{"compound": "monoclinic Nb₃WNi₄Si₄", "space_group": "No. 6", "method": "MACE-MPA-0 (machine-learned potential)", "lowest Γ-point phonon frequency excluding acoustic modes (imaginary reported as negative) [cm^-1]": 100.1}
{"compound": "tetragonal TiZrO₄", "space_group": "No. 115", "method": "GGA-PBEsol", "lowest Γ-point phonon frequency excluding acoustic modes (imaginary reported as negative) [cm^-1]": -144.9, "average ε_∞": 6.962, "orientationally averaged refractive index in the long-wavelength limit": 2.639, "birefringence Δn (n_e − n_o)": -0.318, "expt.": "TiZrO4 (Pbcn): refractive index = 2.2 (film, at 500 nm)"}
{"compound": "cubic lanthanum aluminate", "method": "SevenNet-l3i5 (machine-learned potential)", "lowest Γ-point phonon frequency excluding acoustic modes (imaginary reported as negative) [cm^-1]": 119.6}
{"compound": "antiperovskite lithium oxybromide", "method": "SevenNet-0 (machine-learned potential)", "lowest Γ-point phonon frequency excluding acoustic modes (imaginary reported as negative) [cm^-1]": 156.7}
{"compound": "trigonal ZnGeN₂ (zinc germanium nitride)", "space_group": "No. 156", "system": "+2.4% uniaxial strain parallel to [11-20]", "method": "GGA-PBE", "lowest Γ-point phonon frequency excluding acoustic modes (imaginary reported as negative) [cm^-1]": 118.1}
{"compound": "tetragonal B₂AsSb", "space_group": "No. 115", "system": "+2% biaxial strain parallel to (001), zero out-of-plane strain", "method": "r²SCAN", "lowest Γ-point phonon frequency excluding acoustic modes (imaginary reported as negative) [cm^-1]": 161.0}
{"compound": "tetragonal AgAu₂N", "space_group": "No. 123", "system": "+1% biaxial strain parallel to (001), zero out-of-plane strain", "method": "PET-OMat-S (machine-learned potential)", "lowest Γ-point phonon frequency excluding acoustic modes (imaginary reported as negative) [cm^-1]": 24.88}
{"compound": "hexagonal CoCu", "space_group": "No. 187", "method": "EAM (force field)", "lowest Γ-point phonon frequency excluding acoustic modes (imaginary reported as negative) [cm^-1]": 118.2}